Calculated properties

Crystal  Space group  System  Theory  Remark  Result  experimental value
HfPtS4 (hafnium platinum sulfide)  P2/m  -  GLLB-SC  -  harmonic mean of the directional hole effective masses 0.579 m_0  -
GeSi4C5  P3m1  on the lattice of SnSi4C5  GFN1-xTB (tight binding)  -  harmonic mean of the directional hole effective masses 0.837 m_0  -
Sc2TaNbO8  P2  -  PBEsol  doubtful  harmonic mean of the directional hole effective masses 2.667 m_0  -
InVO4 (indium vanadium oxide)  Cmmm  -  PBE  -  harmonic mean of the directional hole effective masses 2.011 m_0  -
FeGa3  P42/mnm  +2% biaxial strain in the (001) plane, other dimensions held  PBE  -  harmonic mean of the directional hole effective masses 1.939 m_0; strain energy per atom 9.737 meV atom⁻¹; mean in-plane stress σ∥ (positive = tensile) 4.649 GPa  -
PbSnSSe  Amm2  +0.8% uniaxial strain along [100]  vdW-DF-C09  -  harmonic mean of the directional hole effective masses 0.128 m_0; strain energy per atom 0.306 meV atom⁻¹; applied uniaxial stress (σ > 0 for tension) 0.447 GPa  -
In2GaAl5N8 (indium gallium aluminum nitride)  P3m1  +1.6% biaxial strain in the (0001) plane  LAK  -  harmonic mean of the directional hole effective masses 0.880 m_0  -
Mg2TiSiO6  R3  +1.6% biaxial strain in the (10-10) plane, other dimensions held  mBJ  doubtful  harmonic mean of the directional hole effective masses 1.991 m_0  -
Y2TlGaO6 (yttrium thallium gallium oxide)  R3  -  r2SCAN  -  harmonic mean of the directional hole effective masses 2.019 m_0  -
2H-SiC  P63mc  +1.5% shear strain between [1-100] and [0001]  PBE  -  harmonic mean of the directional hole effective masses 0.695 m_0; strain energy per atom 1.119 meV atom⁻¹; τ_shear 2.274 GPa  unstrained SiC (phase not stated): hole mass = 1 m_e
TeSnO4  Cmmm  -  PBE+D3  -  harmonic mean of the directional hole effective masses 0.644 m_0  -
InGaAl2P4 (indium gallium aluminum phosphide)  Cm  -  LDA  -  harmonic mean of the directional hole effective masses 0.280 m_0  -
BaSrHf2O6  P4/mmm  -  PBE  doubtful  harmonic mean of the directional hole effective masses 1.163 m_0  -
MgZn5S3Se3  Pm  -  PBE  -  harmonic mean of the directional hole effective masses 0.372 m_0  -
CuAu-ordered GaAlAs2  -  +3% uniaxial strain along [100], other dimensions held  PBE+D3(BJ)  -  harmonic mean of the directional hole effective masses 0.158 m_0  -
YLuSc8Ga2N12  C2/m  -  r2SCAN  -  harmonic mean of the directional hole effective masses 0.355 m_0  -